According to r²SCAN+rVV10, monolayer SnTe in the SnS structure (at -2% biaxial strain, uniform polarization reversal at fixed lattice, at the transition state) (remark: not checked against measurements) has a shortest Sn-Te distance (Sn with 5 neighbors) of 2.90 Å and a longest Sn-Te distance (Sn with 5 neighbors) of 3.20 Å.